First-principles data

At the DFT-r2SCAN level, Y5Ge2Sb (I4/mcm) shows a volume magnetization μ_0M of 0.11 T and a spin polarization of the density of states at the Fermi level of 65 %.
At the DFT-r2SCAN level, trigonal LaYPd2As2 (#164) shows an ε_2^inter(3 eV) of 11 and an ε_2^inter(5 eV) of 8.0.
According to DFT-r2SCAN, tetragonal HfNi5Ge (#123) has a NN Ni–Ge separation of 2.34 angstrom, a NN Hf–Ni separation of 2.61 angstrom and a NN Ni–Ni separation of 2.61 angstrom.
According to DFT-r2SCAN, tetragonal Ti2VAuC (#123) has a ρλ along the worst axis of 23.4 ×10⁻¹⁶ Ω m².